First-principles data

When orthorhombic Al6 Co1 Ni1 Ru4 (No. 65) (+1% (001) biaxial strain) is calculated with PBEsol (remark: doubtful), the density of states within about 0.4 eV of the Fermi level is 0.532 states/eV per atom, the spin polarisation near the Fermi level is -8.65 % and the largest spin moment on one atom is 0.294 μB.
We ran PBEsol on orthorhombic Fe1 O4 Se1 (No. 63) (remark: not the ground state) and found that its density of states within about 0.4 eV of the Fermi level is 0.429 states/eV per atom, its spin polarisation near the Fermi level is -78.02 % and its largest spin moment on one atom is 1.568 μB.
When monoclinic Hf5 N7 Zr2 (No. 12) (external pressure of 6 GPa) is calculated with PBE, the volume is 11.5 Å³ per atom.
When orthorhombic Mo1 N2 V1 (No. 25) is calculated with r2SCAN, the volume is 9.3 Å³ per atom.
We ran LDA on trigonal Co1 Fe1 Pt1 (No. 156) and found that its magnetic moment is 1.53 μB per atom.
When a 2D sheet of Se4 V1 W1 is calculated with r2SCAN+rVV10, the magnetic moment is 0.16 μB per atom.
When tetragonal In1 O6 Sr2 V1 (No. 123) is calculated with PET-OMAD-S (machine-learned potential), the elastic constant C44 is 47.24 GPa, the Poisson's ratio (Hill average) is 0.297, the longitudinal speed of sound in a polycrystal is 6.511 km/s, the transverse speed of sound in a polycrystal is 3.497 km/s and the elastic Debye temperature is 497.7 K.
When cubic Br3 Ga1 La3 (No. 221) is calculated with WC, the theoretical band gap is 0.00 eV.
When hexagonal S1 Se1 Ti1 (No. 187) is calculated with PBE+D3(BJ), the formation energy is -1.13 eV per atom.
When orthorhombic Ni1 Pt1 W2 (No. 47) (+1.5% biaxial strain parallel to (001), zero out-of-plane strain) is calculated with PBEsol, the density of states within about 0.2 eV of the Fermi level is 0.812 states/eV per atom, the mean Fermi velocity is 3.513 10⁵ m/s, the energy relative to the unstrained cell is 13.95 meV/atom and the mean in-plane stress, positive in tension is 10.24 GPa.
We ran PET-MAD-S 1.6 (machine-learned potential) on Cd2Sn2SSe3 (R3m) (-1% biaxial strain in the (10-10) plane) and found that its energy relative to the unstrained cell is 1.203 meV/atom and its mean in-plane stress, positive in tension is -0.856 GPa.
We ran PET-OMat-S (machine-learned potential) on orthorhombic O4 Pb1 V1 (No. 65) (remark: not the ground state) and found that its bulk modulus is 167 GPa.
When tetragonal La2 Ni1 S6 Si1 (No. 123) is calculated with PBEsol, the lattice constant a is 4.531 Å, the lattice constant c is 9.031 Å, the density is 4.988 g/cm³ and the mean distance to the nearest neighbour is 2.430 Å.
When AuSiAs (F-43m) is calculated with PBEsol (remark: doubtful), the mean Fermi velocity is 5.643 10⁵ m/s.
When rhombohedral As1 Cl1 Hg2 (No. 160) is calculated with PW91, the density of states within about 0.2 eV of the Fermi level is 0.165 states/eV per atom.
We ran PBE on IrCu2 (P-3m1) (-3% biaxial strain in the (0001) plane) and found that its density of states within about 0.2 eV of the Fermi level is 0.614 states/eV per atom, its energy relative to the unstrained cell is 36.96 meV/atom and its mean in-plane stress, positive in tension is -15.96 GPa.
When rhombohedral ordered AlP0.5As0.5 (No. 160) (-2.4% (0001) biaxial strain) is calculated with PBEsol, the volume is 20.9 Å³ per atom.
When hexagonal Ir3 La1 Si2 (No. 191) is calculated with PBE, the formation energy is -0.91 eV per atom.
When orthorhombic Ge1 Hg1 Mg1 O3 (No. 25) (external pressure of 12 GPa) is calculated with PBE (remark: doubtful), the density of states within about 0.4 eV of the Fermi level is 0.063 states/eV per atom.
We ran PBEsol on tetragonal C2 Co6 Mg1 Ti1 (No. 123) (-2% strain applied along the [100] axis) (remark: doubtful) and found that its energy relative to the unstrained cell is 5.368 meV/atom.
We ran r2SCAN0 on ScInN2 (R-3m) (+3.6% biaxial strain in the (0001) plane) and found that its theoretical band gap is 3.90 eV.
We ran PBE on cubic Na3Bi (external pressure of 2 GPa) and found that its volume is 26.3 Å³ per atom.
When hcp Ag (No. 194) (-2% (0001) biaxial strain) is calculated with LDA (remark: without LO-TO splitting), the highest zone-center phonon is 185 cm⁻¹.
When tetragonal PbTiO3 (No. 99) is calculated with r2SCAN, the lattice constant a is 3.867 Å, the density is 7.711 g/cm³ and the mean distance to the nearest neighbour is 1.994 Å. Experiment gives PbTiO3 (P4mm) a = 3.902, c = 4.143 Å (tetragonal perovskite) and a density of 7.9 g/cm³ (single crystal).